Simulation summary

| Crystal | Space group | Theory | Result | measured |
|---|---|---|---|---|
| ZrPt₅P | P4/mmm | DFT (r2SCAN) | V_zz(Zr) 0.03 ×10²¹ V/m²; V_zz(P) 2.56 ×10²¹ V/m²; P-site field-gradient asymmetry parameter 0.00 | - |
| Cs₃KPb₄ | Cmcm | DFT (r2SCAN) | energy above the ground-state hull 23 meV/atom; E_coh 2.14 eV/atom; ρ 5.35 g/cm^3; DFT+SOC formation energy -0.399 eV/atom | - |
| monoclinic rubidium dihydrogen phosphate | P2₁/c | r2SCAN shifted to the HSE06 gap | n(0) 1.51; electronic contribution to the dielectric constant 2.28; index of refraction at 589 nm 1.52; static electronic birefringence 0.026; 589 nm birefringence 0.027; Abbe number 87 | RbH2PO4 (I-42d): refractive index 1.47 (single crystal, at 694 nm, along c, 293 K) |
| KNiPaS₄ | P1̄ | DFT (r2SCAN) | Ni-projected spin moment magnitude from a calculation with spin-orbit coupling 1.25 μB | - |